First-principles data

Compound	Symmetry	System	Functional	Remark	Distance from the Ru atom to its nearest neighbour, F (charge -1) [Å]	Displacement of the Ru atom from the lattice site (charge -1) [Å]
rutile MgF2	P4_2/mnm	substitutional Ru impurity at the Mg site (Ru(Mg))	HSE06 hybrid DFT	this charge state isn't settled	2.22	0.00